{"formula": "(100)-oriented orthorhombic platinum silicide surface", "sg": "Pnma, no. 62", "case": "t_film = 5.6 Å", "xc": "GGA-PBE", "remark": "doubtful: it includes the strain energy of another functional's geometry", "surface energy per unit area [J/m2]": 1.55}
{"formula": "Hf3ZrN4", "sg": "Pm-3m, no. 221", "case": "neutral missing Hf atom (v(Hf)), 32-atom simulation cell", "xc": "GGA-PBE", "near-Fermi-level density of states (DOS, window half-width ≈ 0.4 eV) [states/eV per atom]": 0.289}
{"formula": "(110)-oriented zincblende mercury telluride surface", "case": "t_film = 9.4 Å", "xc": "GGA-PBE", "IP [eV]": 4.99, "observed": "HgTe (F-43m): ionisation energy = 5.5 eV (photoelectric threshold)"}
{"formula": "anti-Ruddlesden–Popper Ca4As2O", "sg": "I4/mmm, no. 139", "case": "As-site Sn (Sn(As)), doped with 10% tin", "xc": "GGA-PBEsol", "remark": "doubtful: the moment doesn't fit the electron count, so bands are partly filled on this k-mesh", "net μ_spin per cell [μ_B]": 0.775, "largest atomic spin magnetic moment [μ_B]": 0.174}
{"formula": "(010)-oriented gallium-I surface", "case": "t_film = 7.7 Å", "xc": "GGA-PBE", "work function Φ [eV]": 4.27, "observed": "Ga (Cmce): work function = 4.2 eV (metallic)"}
{"formula": "SnSi3C4", "sg": "P3m1", "case": "(11-20) surface, 4.8 Å film", "xc": "GGA-PBEsol", "surface energy per unit area [J/m2]": 2.44}
{"formula": "tin dioxide (SnO2)", "sg": "Pbca, no. 61", "case": "(010) surface, t_film = 9.7 Å", "xc": "HSE03", "electron affinity χ [eV]": 6.20, "observed": "SnO2 (P42/mnm): electron affinity = 4.9 eV"}
{"formula": "W2CrMoO12", "sg": "Imm2, no. 44", "xc": "r²SCAN", "remark": "doubtful", "average electron effective mass [mₑ]": 2.47}